* IrO(chd)* → IrO* + chd* on the Ir(211) surface, chd: 1,3-cyclohexadiene: harmonic transition-state theory on r2SCAN+rVV10//rev-vdW-DF2 (remark: the same calculation in rev-vdW-DF2 missed its lab check on barriers; an adsorbate's ring lies on the surface, and has nearly left its metal; DFT didn't follow the whole path) log10(k1/s⁻¹), forward step, T = 200 °C 12.0, log10(k1/s⁻¹), forward step, T = 300 °C 12.1, log10(k1/s⁻¹), forward step, T = 400 °C 12.2
* reaction CHC(O)CHC(O)O* + O* → CC(O)CHC(O)O* + OH* on the Rh(100) surface: harmonic transition-state theory on rev-vdW-DF2 (remark: this method missed its lab check on barriers) log10 of the forward rate constant in site⁻¹ s⁻¹ at 200 °C and unit coverages 2.3, log10 of the forward rate constant in site⁻¹ s⁻¹ at 300 °C and unit coverages 4.1, log10 of the forward rate constant in site⁻¹ s⁻¹ at 400 °C and unit coverages 5.4, log10 of the site-normalized backward rate constant in s⁻¹ at unit coverages, 300 °C 3.0
* reaction Ru(cymene)(tmm)* → Ru(tmm)* + cymene* on Ru(0001) precovered with 10.1 H per nm², 1.59 nm² cell, cymene: p-cymene, tmm: trimethylenemethane: harmonic transition-state theory on optB88-vdW//rev-vdW-DF2 (remark: the same calculation in rev-vdW-DF2 missed its lab check on clean surfaces' barriers; the search may have missed a lower arrangement of the layer; DFT didn't follow the whole path; may be too fast, as any rise to the separated fragments isn't counted) log10(k1/s⁻¹), forward step, T = 200 °C 2.6, log10(k1/s⁻¹), forward step, T = 300 °C 4.4, log10(k1/s⁻¹), forward step, T = 400 °C 5.7